| Formula | Space group | Case | Functional | Remark | Result |
|---|---|---|---|---|---|
| trigonal PbSi7C8 | P3m1 | under uniaxial strain of -3% in the [0001] direction | DFT-PBE | - | lattice parameter a 3.182 Å; length of lattice vector c 20.31 Å; volumetric mass density 4.660 g/cm^3; mean nearest-neighbour distance 1.875 Å; shortest Si–neighbor distance in the first coordination shell 1.805 Å; longest center-to-vertex distance in the Si coordination polyhedron 1.930 Å |
| Mg2SiSe6S | - | sheet | revPBE | - | theoretical band gap 1.43 eV |
| MgZnFe2F10 | C2 | - | optB88-vdW | not the ground state | formation energy from the elements -2.68 eV per atom |
| hexagonal Pb6S5Se | P-6m2 | - | LAK | - | direction-averaged hole mass mh (harmonic mean) 0.337 mₑ |